- amorphous HfO2 surface with an OH density of 6.7 nm⁻², reaction O-[C3H9Si]* + Hf(MeCp)2Me2 → O-Hf(MeCp)2Me* + [C3H9Si]Me (Hf(MeCp)2Me2 = dimethylbis(methylcyclopentadienyl)hafnium) at a full inhibitor layer of (dimethylamino)trimethylsilane (bound by SiMe3(NMe2) + H* → SiC3H9* + C2H7N; 2.5 per nm²), less one molecule per cell,, 1.19 nm² supercell: optB88-vdW//r2SCAN+rVV10 (remark: not checked against measurements; one patch of a glass that a learned potential made) ΔE_rxn (separated reactants → adsorbed products) -0.11 eV, ΔE_rxn (separated reactants → separated products) -1.18 eV
- CO2 dissociation to CO + O on Ir(111) with 5.8 preadsorbed CO per nm², surface cell area 1.03 nm²: rev-vdW-DF2 (remark: not checked against measurements) ΔEr (each adsorbed species calculated separately) -0.48 eV
- elementary step SiH3I* → SiH3* + I* on the Si-terminated (210) surface of TiSi (cell with b < c < a): optB88-vdW//rev-vdW-DF2 (remark: not checked against measurements) ΔEr (each adsorbed species calculated separately) -0.11 eV
- bare (110) face of tungsten, reaction [S]* + Ta(NMe2)5 → NMe2* + [S]Ta(NMe2)4* (Ta(NMe2)5 = pentakis(dimethylamido)tantalum) at a full inhibitor layer of butanethiol (bound by BuSH → C4H9* + S* + ½ H2; 2.7 per nm²), less one molecule per cell,, 1.48 nm² supercell: optB88-vdW//r2SCAN+rVV10 (remark: not checked against measurements; the separated products may be too high) ΔE_rxn (separated reactants → separated products) 2.39 eV